Calculated properties

Formula	Case	Functional	Remark	Result
proton bound to O at the head-to-tail 90° domain wall on (011) in polar orthorhombic (Pca21) Hf0.5Zr0.5O2	a twin that exchanges b and c, by the operation (a,c,b), cations ordered in planes that alternate along a, charge +1, defect at (0.25, 0.75, 0.75) of the non-polar parent's cell, 3-fold O site, one defect per 75 Å² of wall, wall moving with oxygen staying in its cation tetrahedron	r2SCAN on r2SCAN+rVV10 geometries	not checked against measurements; the periodic cell distorts the wall's potential step; the wall slides freely from some places; uncorrected for its images' field, which can attract the wall	maximum cumulative energy rise as the domain wall passes the defect, easier direction 0.417 eV; ΔE_barrier for the DW to pass the defect, overall, harder direction 0.621 eV
hydroxylated monoclinic HfO2(-111), with 2.3 terminal OH and 2.3 bridging OH per nm²	band of the Hf-Cl stretch of Cl bonded to Hf (mixed with the skeletal bend at Hf bonded to two Cl and three O; 2 modes per cell) at the reacting site before the step (O)2HfCl2* + H2O → (O)2HfCl(OH)* + HCl (earlier: HfCl4 binds at O-H and loses Cl as HCl, then the grafted group loses Cl as HCl to another O-H), 1.3 nm² cell	r2SCAN+rVV10	such values missed their lab check in r2SCAN+rVV10; less sure, as it couples to atoms that were held	lowest harmonic frequency in the band 373 cm-1; harmonic vibrational frequency of the band's highest mode 387 cm-1; harmonic wavenumber for polarization perpendicular to the surface 382 cm-1; ν̃_harm for in-plane polarised light 387 cm-1